DFT results

With r2SCAN+rVV10, we obtain for GeCl₂F₃I in Cmce, orthorhombic a hole mass (harmonic mean over directions) of 1.379 m_e. With LDA+U, we obtain for TlMnF3 in Pm-3m (-1% uniaxial strain along [001]) (remark: doubtful) a hole mass (harmonic mean over directions) of 3.204 m_e. Calculations on Sr3Y2MoO9 in P-3m1 with r2SCAN-L yield a hole mass (harmonic mean over directions) of 1.397 m_e. With r2SCAN+rVV10, we obtain for CH₈N₄O₄Te in P-1, triclinic (+1% biaxial strain parallel to (100)) a hole mass (harmonic mean over directions) of 2.522 m_e, an energy relative to the unstrained cell of 0.083 meV/atom and a mean in-plane stress, positive in tension of 0.083 GPa. With r2SCAN+D4, we obtain for C₁₄H₈S₆ in P2₁/c, monoclinic (P = 3 GPa) a hole mass (harmonic mean over directions) of 1.758 m_e. With SCAN, we obtain for SiGeS4 in I-4 a hole mass (harmonic mean over directions) of 1.246 m_e. With r2SCAN+rVV10, we obtain for α-NiMoO4 in C2/m (+0.8% biaxial strain in the (100) plane) (remark: doubtful) a hole mass (harmonic mean over directions) of 3.910 m_e. Calculations on SiC in P3m1, trigonal (+1% [1-100] uniaxial strain) with mBJ yield a hole mass (harmonic mean over directions) of 0.655 m_e and a median energy of the optical transitions of 8.376 eV. When unstrained SiC (4H, P63mc) is measured, the hole mass is 1 m_e (density-of-states).